We ran DFT (r2SCAN) on interstitial Ru in GaAl7N8 (Cm) (an ordered alloy) (remark: this charge state isn't settled) and found that its d_min(Ru–N), q = 0 is 2.05 Å. When Ru on Y's site in YAl3N4 (Cm) (an ordered alloy) is calculated with DFT (r2SCAN), the d_min(Ru–N), q = +1 is 1.94 Å, the ruthenium displacement from the lattice site in the +1 charge state is 0.15 Å, the d_min(Ru–N), q = 0 is 2.02 Å and the ruthenium displacement from the lattice site in the 0 charge state is 0.11 Å.